We ran SOGGA11 on a neutral rhodium antisite on the indium site in InZnRhSr (R3m, no. 160) (32-site supercell) (remark: doubtful: the average over energy may be far from the value at the Fermi level itself, and can even change the other way) and found that its average DOS within approximately ±0.4 eV of the Fermi level is 0.602 states/eV per atom.
When a neutral platinum antisite on the silicon site (next to 2 Pt and 1 Si) in Pt2La3Si4 (C2/m, no. 12) (27-site supercell) is calculated with HSE06, the average DOS within approximately ±0.4 eV of the Fermi level is 0.431 states/eV per atom.
When copper at the nickel position in NiSe (R-3m, no. 166) (1 out of 14) is calculated with LDA, the average DOS within approximately ±0.4 eV of the Fermi level is 0.775 states/eV per atom.
When Al6Ag2NiCo3 (I4mm, no. 107) is calculated with r²SCAN, the average DOS within approximately ±0.4 eV of the Fermi level is 0.271 states/eV per atom, the spin polarization around the Fermi energy is 16.60 %, the Hill shear modulus is 76.56 GPa, the Young's modulus E in the Hill approximation is 194.6 GPa, the maximum spin magnetic moment on a single atom is 1.063 Bohr magnetons and the Co2AgAl3–Ni2AgAl3 mixing energy (P4/mmm endmembers as reference) is -17.54 meV/atom.
We ran rVV10 on a neutral Ta-on-Te antisite (2-fold site) in TaTe5 (Cmcm) (36-atom cell) and found that its average DOS within approximately ±0.4 eV of the Fermi level is 0.517 states/eV per atom.
We ran r²SCAN+SOC on neutral interstitial indium in InZnBa (C2/m, no. 12) (24-site supercell) and found that its average DOS within approximately ±0.4 eV of the Fermi level is 0.503 states/eV per atom.
When PdCoGe2Si2 (R3m, no. 160) is calculated with PBEsol, the average DOS within approximately ±0.4 eV of the Fermi level is 0.277 states/eV per atom.
We ran PBEsol on a neutral gallium antisite on the vanadium site (site 1 of 2) in Ga2RuV5 (P-4m2, no. 115) (32-site supercell) and found that its average DOS within approximately ±0.4 eV of the Fermi level is 0.880 states/eV per atom.
When iodine at the selenium position in TiSe (P-6m2, no. 187) (1 out of 18) is calculated with PBEsol, the average DOS within approximately ±0.4 eV of the Fermi level is 0.430 states/eV per atom.
We ran PBEsol on rock-salt ScN (Fm-3m) and found that its average DOS within approximately ±0.4 eV of the Fermi level is 0.041 states/eV per atom.
When In3RhIrTi3 (P-6, no. 174) is calculated with LDA+SOC, the average DOS within approximately ±0.4 eV of the Fermi level is 0.643 states/eV per atom.
We ran rVV10 on Ta3Te5Se (Cm, no. 8) and found that its average DOS within approximately ±0.4 eV of the Fermi level is 0.419 states/eV per atom, its Hill shear modulus is 23.91 GPa, its Young's modulus E in the Hill approximation is 60.01 GPa, its maximum zone-centre phonon frequency ω_max of the modelled cell is 225.3 cm⁻¹, its TaTe2–TaSe2 mixing energy (C2/m endmembers as reference) is 0.436 meV/atom and its ν (Hill average) is 0.255.